First-principles data

Task: estimate the transition-state theory on rev-vdW-DF2//r2SCAN+rVV10 result for trimethylaluminium adsorbed on a full inhibitor layer of (dimethylamino)trimethylsilane (bound by SiMe3(NMe2) → SiC5H14N* + ½ H2; 1.9 per nm²) on bare Ru(0001) surface (1.57 nm² supercell, gas pressure 10 Pa) (remark: not checked against measurements; the inhibitors move aside, over an unknown barrier; with estimated vibrations).
Answer: lg θ_eq for molecular adsorption at 250 °C, with no reactions considered -7.9

Task: estimate the transition-state theory on rev-vdW-DF2//r2SCAN+rVV10 result for HfCl4 adsorbed on a full inhibitor layer of acetylacetone (enol) (bound by Hacac → C5H7O2* + ½ H2; 2.7 per nm²), less one molecule per cell, on bare W(110) surface (1.48 nm² supercell, gas pressure 10 Pa) (remark: not checked against measurements; with estimated vibrations).
Answer: lg θ_eq for molecular adsorption at 250 °C, with no reactions considered 0.0

Q: What does transition-state theory on HSE06-D3(BJ)//r2SCAN+rVV10 give for HfCl4 adsorbed on bare noncrystalline Al₂O₃ (1.11 nm² supercell, gas pressure 10 Pa) (remark: not checked against measurements; one patch of a glass that a learned potential made)?
A: The lg θ_eq for molecular adsorption at 250 °C, with no reactions considered is 0.0.

Q: What does transition-state theory on HSE06-D3(BJ)//r2SCAN+rVV10 give for butanethiol adsorbed on hydroxylated wurtzite ZnO(0001), with 5.6 bridging OH per nm² (1.08 nm² cell, gas at 10 Pa) (remark: not checked against measurements; includes a rearrangement of the surface; the polar slab has an unscreened field)?
A: The lg θ_eq for molecular adsorption at 250 °C, with no reactions considered is -5.2.

Task: estimate the transition-state theory on optB88-vdW//r2SCAN+rVV10 result for RuO4 adsorbed on bare C54-phase TiSi₂(001) (1.57 nm² supercell, gas pressure 10 Pa) (remark: not checked against measurements; includes a rearrangement of the surface; the adsorbed molecule has a nearly broken bond; the slab has a lower form).
Answer: lg θ_eq for molecular adsorption at 250 °C, with no reactions considered 0.0

Q: What does transition-state theory on HSE06-D3(BJ)//r2SCAN+rVV10 give for tetrakis(dimethylamido)hafnium adsorbed on a full inhibitor layer of bis(dimethylamino)dimethylsilane (bound by SiMe2(NMe2)2 + H* → SiC4H12N* + C2H7N; 1.7 per nm²) on amorphous HfO₂ surface with an OH density of 6.7 nm⁻² (1.19 nm² supercell, gas pressure 10 Pa) (remark: not checked against measurements; one patch of a glass that a learned potential made; with estimated vibrations)?
A: The lg θ_eq for molecular adsorption at 250 °C, with no reactions considered is -6.2.

Task: estimate the transition-state theory on rev-vdW-DF2//r2SCAN+rVV10 result for butanethiol adsorbed on β-Si3N4(0001) with 6.0 OH and 6.0 NH per nm² (1.50 nm² cell, gas at 10 Pa) (remark: not checked against measurements; the slab has a lower form).
Answer: lg θ_eq for molecular adsorption at 250 °C, with no reactions considered -8.5

Q: What does transition-state theory on ωB97M-V//r2SCAN+rVV10 give for B2H6 adsorbed on Cl/Si₀.₅Ge₀.₅(100)-(2×1) (two Cl per dimer, one on each atom) (1.22 nm² supercell, gas pressure 10 Pa) (remark: not checked against measurements; one random arrangement of the alloy)?
A: The lg θ_eq for molecular adsorption at 250 °C, with no reactions considered is -8.5.

Task: estimate the transition-state theory on rev-vdW-DF2//r2SCAN+rVV10 result for MoCl5 adsorbed on a full inhibitor layer of 3-hexyne (bound by hexyne → C6H9* + ½ H2; 2.7 per nm²), less one molecule per cell, on bare Cu(111) surface (1.48 nm² supercell, gas pressure 10 Pa) (remark: not checked against measurements; the inhibitors move aside, over an unknown barrier; with estimated vibrations).
Answer: lg θ_eq for molecular adsorption at 400 °C, with no reactions considered 0.0

Q: What does transition-state theory on optB88-vdW//r2SCAN+rVV10 give for methoxo(methyl)bis(methylcyclopentadienyl)hafnium adsorbed on a full inhibitor layer of bis(dimethylamino)dimethylsilane (bound by SiMe2(NMe2)2 + H* → SiC4H12N* + C2H7N; 2.1 per nm²), less one molecule per cell, on amorphous SiO₂ surface with an OH density of 4.1 nm⁻² (1.45 nm² supercell, gas pressure 10 Pa) (remark: not checked against measurements; one patch of a glass that a learned potential made; the reference layer relaxed to a lower form; the slab has a lower form; with estimated vibrations)?
A: The lg θ_eq for molecular adsorption at 250 °C, with no reactions considered is -3.8.

Q: What does transition-state theory on ωB97M-V//r2SCAN+rVV10 give for tetrakis(dimethylamido)hafnium adsorbed on a full inhibitor layer of (dimethylamino)trimethylsilane (bound by SiMe3(NMe2) + H* → SiC3H9* + C2H7N; 3.0 per nm²), less one molecule per cell, on hydroxylated m-ZrO₂(-111) slab carrying 4.5 bridging OH per nm² (1.33 nm² supercell, gas pressure 10 Pa) (remark: not checked against measurements; with estimated vibrations)?
A: The lg θ_eq for molecular adsorption at 250 °C, with no reactions considered is -9.2.

Task: estimate the transition-state theory on HSE06-D3(BJ)//r2SCAN+rVV10 result for tetrakis(dimethylamido)titanium adsorbed on a full inhibitor layer of aniline (bound by aniline + OH* → C6H6N* + H2O; 2.7 per nm²) on amorphous TiO₂ surface with an OH density of 4.1 nm⁻² (1.46 nm² supercell, gas pressure 10 Pa) (remark: not checked against measurements; it binds more strongly between the inhibitors; one patch of a glass that a learned potential made; rates may be too high at low temperature; with estimated vibrations).
Answer: lg θ_eq for molecular adsorption at 250 °C, with no reactions considered -3.1

Task: estimate the transition-state theory on rev-vdW-DF2//r2SCAN+rVV10 result for H2 adsorbed on a-Ta₂O₅ (4.7 OH/nm²) bearing O-MoO₂Cl* from O-H* + MoO₂Cl₂ → O-MoO₂Cl* + HCl (1.27 nm² supercell, gas pressure 10 Pa) (remark: not checked against measurements; one patch of a glass that a learned potential made; the precursor's own reaction is doubtful; the reference surface relaxed to a lower form; the slab has a lower form).
Answer: lg θ_eq for molecular adsorption at 250 °C, with no reactions considered -7.9

Task: estimate the transition-state theory on rev-vdW-DF2//r2SCAN+rVV10 result for MoCl5 adsorbed on a full inhibitor layer of acetone (bound by acetone → C3H5O* + ½ H2; 4.6 per nm²), less one molecule per cell, on bare Mo(110) (1.54 nm² cell, gas at 10 Pa) (remark: not checked against measurements; the inhibitors move aside, over an unknown barrier; with estimated vibrations).
Answer: lg θ_eq for molecular adsorption at 400 °C, with no reactions considered 0.0

Task: estimate the transition-state theory on rev-vdW-DF2//r2SCAN+rVV10 result for tetrakis(dimethylamido)hafnium adsorbed on a full inhibitor layer of butanethiol (bound by BuSH + OH* → C4H9S* + H2O; 5.7 per nm²), less one molecule per cell, on model of the native oxide film on cobalt, wurtzite CoO(0001) with bridging OH at a surface density of 5.7 nm⁻² (1.40 nm² supercell, gas pressure 10 Pa) (remark: not checked against measurements; this method nearly closes the oxide's gap; with estimated vibrations).
Answer: lg θ_eq for molecular adsorption at 250 °C, with no reactions considered -11.6

Q: What does transition-state theory on HSE06-D3(BJ)//r2SCAN+rVV10 give for MoCl5 adsorbed on a full inhibitor layer of butanethiol (bound by BuSH + OH* → C4H9S* + H2O; 5.6 per nm²), less one molecule per cell, on Cu2O(100) with 5.6 bridging OH per nm² (a model of copper's native oxide) (1.43 nm² cell, gas at 10 Pa) (remark: not checked against measurements; its electronic state is in doubt; with estimated vibrations)?
A: The lg θ_eq for molecular adsorption at 400 °C, with no reactions considered is -2.2.

Q: What does transition-state theory on optB88-vdW//r2SCAN+rVV10 give for tricarbonyl(trimethylenemethane)ruthenium adsorbed on a full inhibitor layer of pyrrole (bound by pyrrole → C4H4N* + ½ H2; 3.9 per nm²) on clean TiN(100) (1.78 nm² supercell, gas pressure 10 Pa) (remark: not checked against measurements; with estimated vibrations)?
A: The lg θ_eq for molecular adsorption at 250 °C, with no reactions considered is -4.4.

Task: estimate the transition-state theory on HSE06-D3(BJ)//r2SCAN+rVV10 result for bis(ethylcyclopentadienyl)ruthenium adsorbed on a full inhibitor layer of (dimethylamino)trimethylsilane (bound by SiMe3(NMe2) + H* → SiC3H9* + C2H7N; 2.7 per nm²), less one molecule per cell, on model native oxide of W: a-WO₃, 4.1 OH nm⁻² (1.46 nm² supercell, gas pressure 10 Pa) (remark: not checked against measurements; one patch of a glass that a learned potential made; with estimated vibrations).
Answer: lg θ_eq for molecular adsorption at 250 °C, with no reactions considered -5.4

Q: What does transition-state theory on rev-vdW-DF2//r2SCAN+rVV10 give for H2 adsorbed on AlN(0001) with 0.75 ML NH₂ and 0.25 ML NH₃ on the surface Al atoms, after the reaction N-H* + MoCl₅ → N-MoCl₄* + HCl (1.00 nm² supercell, gas pressure 10 Pa) (remark: not checked against measurements; the polar slab has an unscreened field; the precursor's own reaction is doubtful)?
A: The lg θ_eq for molecular adsorption at 250 °C, with no reactions considered is -7.7.